Calculated properties

Task: estimate the DFT-HSE06 result for a lanthanum atom occupying a strontium lattice site (LaSr) in tetragonal SrTiO$_{3}$ [I4/mcm, tetragonal] (remark: sensitive to the host's soft mode; the perfect host can distort, which the reference lacks; shallow levels aren't counted).
Answer: only thermodynamically stable charge state 1 e

Task: estimate the DFT-HSE06 result for the (113) surface of Cu2ZnSiSe2S2 [Fmm2] (ending in Se over Si, from the bulk band edges).
Answer: ionization potential (IP) 5.63 eV

Task: estimate the DFT-r2SCAN result for Ba$_{3}$Au$_{2}$In$_{4}$ (001) [C2/m, monoclinic] (Ba termination above In).
Answer: displacement of surface barium atoms away from the middle of the slab 0.04 Å

Task: estimate the DFT-r2SCAN result for MgV$_{6}$O$_{15}$ [Cm, monoclinic].
Answer: distance between the nearest vanadium and oxygen atoms 1.56 Å and distance between the nearest magnesium and oxygen atoms 1.99 Å

Task: estimate the DFT-r2SCAN result for La$_{3}$Cu (010) [Cmcm, orthorhombic] (La termination above 2 La).
Answer: γ$_{surf}$ 0.71 J m-2

Task: estimate the r2SCAN+rVV10 with HSE06 band edges result for YCuTe$_{2}$ [P3m1, trigonal].
Answer: p-type doping limit above the VBM -0.18 eV and n-type doping limit (E$_{CBM}$ − E$_{F}$) 0.93 eV

Task: estimate the DFT-r2SCAN result for GdCoC (101) [P4$_{2}$/mmc, tetragonal] (Co termination above Gd).
Answer: work function 2.91 eV

Q: What does r2SCAN+rVV10 with HSE06 band edges give for Mg on Al's site in Al2SbAs [P-4m2] (remark: further charges may be stable)?
A: The number of unpaired spins in charge state 0 is 1 and the number of unpaired spins in charge state -1 is 0.00.

Q: What does r2SCAN+rVV10 with HSE06 band edges give for a vacant bismuth site (VBi) in TlBiTe$_{2}$ [R-3m, rhombohedral] (remark: further charges may be stable)?
A: The (1+/3-) charge transition level above the VBM is 0.11 eV and the (1+/3-) charge transition level below the CBM is 0.56 eV.

Task: estimate the r2SCAN+rVV10 result for ordered GaSb$_{0.25}$As$_{0.75}$ (110) [P-43m, cubic] (Ga$_{2}$SbAs termination above Ga$_{2}$As$_{2}$, from the bulk band edges).
Answer: ionization potential (IP) 4.97 eV

Q: What does DFT-HSE06 give for CsOH·3H$_{2}$O (10-1) [P2$_{1}$/c, monoclinic] (H termination above CsH, from the bulk band edges)?
A: The ionization potential (IP) is 6.79 eV.

Task: estimate the DFT-r2SCAN result for CuGePSe (01-12) [R3m, rhombohedral] (CuGe termination above PSe).
Answer: work function 5.20 eV

Q: What does DFT-HSE06 give for the (110) surface of BeGeAs2 [I-42d] (ending in As over BeGe, from the bulk band edges)?
A: The electron affinity χ is 4.07 eV.

Task: estimate the r2SCAN with HSE06 band edges result for a fluorine atom occupying a sulfur lattice site (FS) in Sr$_{2}$CuGaO$_{3}$S [P4/nmm, tetragonal] (remark: further charges may be stable).
Answer: (1+/1-) charge transition level above the VBM 1.14 eV and (1+/1-) charge transition level below the CBM 0.92 eV

Q: What does DFT-r2SCAN give for AgCu$_{3}$V$_{4}$O$_{12}$ (110) [Im-3, cubic] (2 O termination above O)?
A: The work function is 5.40 eV.

Task: estimate the r2SCAN+rVV10 result for BaAu$_{2}$SbAs (100) [P2$_{1}$/m, monoclinic] (Au termination above BaAuAs).
Answer: γ$_{surf}$ 0.76 J m-2